Simulation summary

Formula & Space group & System & experiment & Functional & Remark & γ$_{surf}$ [J m⁻²] \\
\hline
Cu3Au-type MnPt$_{3}$ & - & (111) face, 6.7 Å film & - & GGA-PBE & doubtful: it includes the strain energy of another functional's geometry & 1.57 \\
CeAsS & P4/nmm & (100) surface, 5.9 Å film & - & GGA-PBE & - & 1.03 \\
epsilon-Ti2N & P42/mnm & (100) surface, 9.8 Å film & - & GGA-PBEsol & - & 3.09 \\
In5PAs4 & I-4 & (100) surface, 14.3 Å film & - & r2SCAN+rVV10 & doubtful: it includes the strain energy of another functional's geometry & 1.01 \\
In2PAs & P213 & (001) surface, 3.7 Å film & - & GGA-PBE & - & 0.25 \\
InAlPSb & R3m & (11$\bar{2}$0) face, 8.4 Å film & - & DFT-LDA & - & 0.48 \\
CoFe & Pm-3m & (110) surface, 11.9 Å film & - & MACE-MPA-0 (machine-learned potential) & - & 2.43 \\
Cd$_{2}$AsCl & P3m1 & (11$\bar{2}$0) face, 8.8 Å film & - & MACE-MPA-0 (machine-learned potential) & - & 0.05 \\
L12 Ag$_{3}$Au & - & (111) face, 9.4 Å film & - & GGA-PBE & doubtful: it includes the strain energy of another functional's geometry & 0.69 \\
NbW2CrP2 & P4mm & (110) surface, 4.5 Å film & - & GGA-PBEsol & doubtful: it includes the strain energy of another functional's geometry & 2.14 \\
manganese diselenide (MnSe$_{2}$) & Pa$\bar{3}$ & (001) face, 11.6 Å film & - & r²SCAN & not the ground state; doubtful: it includes the strain energy of another functional's geometry & -0.07 \\
titanium dioxide-II & - & (001) face, 7.3 Å film & TiO2 (rutile, P42/mnm): mean surface energy 2.2 J/m² (surface enthalpy) & Buckingham (force field) & - & 1.89 \\
NiCuAl$_{2}$ & P4/mmm & (110) face, 6.1 Å film & - & GGA-PBE & doubtful: it includes the strain energy of another functional's geometry & 1.24 \\
ordered GeS$_{0.2}$Te$_{0.8}$ & Cm & (010) face, 4.1 Å film & - & GGA-PBE & doubtful: it includes the strain energy of another functional's geometry & 0.13 \\
In$_{3}$Al$_{2}$P$_{4}$Sb & Cm & (010) face, 4.1 Å film & - & SCAN & doubtful: it includes the strain energy of another functional's geometry & 0.58 \\
dicalcium nitride (Ca$_{2}$N) & R$\bar{3}$m & (11$\bar{2}$0) face, 9.0 Å film & - & r²SCAN & doubtful: it includes the strain energy of another functional's geometry & 0.96 \\